DFT results

DFT-HSE06 predicts that VZrN$_2$ (space group P-6) (remark: doubtful: it includes the strain energy of another functional's geometry) has an E$_{form}$ of -1.24 eV per atom.

HSEsol+SOC predicts that Sn$_3$Sb$_2$Se$_6$ (space group P-31m) has a V/N of 27.9 Å³ per atom.